formula	space group	theory	result
monoclinic CH6LiN5O5	P2_1/c	r2SCAN+rVV10	mh* (∥ b) 9.5 m_e; m* of holes at 4° from the normal to (001) 36 m_e
La4CoBi	C2/m	DFT (r2SCAN)	interband ε2 at 0.5 eV 60; interband ε2 at 0.75 eV 50; interband ε2 at 1 eV 41; interband ε2 at 1.25 eV 29; interband ε2 at 1.5 eV 23; interband ε2 at 2 eV 17
trigonal Mo3WSe4S4	P3m1	r2SCAN+rVV10	W 5d orbital occupancy per atom 5.0; tungsten 5d band centre (filled states only, valence band top at zero) -3.00 eV; Mo 4d orbital occupancy per atom 5.2; molybdenum 4d band centre (filled states only, valence band top at zero) -3.51 eV; Se 4p orbital occupancy per atom 4.2; selenium 4p band centre (filled states only, valence band top at zero) -3.48 eV
tetragonal RhNiMnGe	I-4m2	DFT (r2SCAN)	formation energy -0.41 eV/atom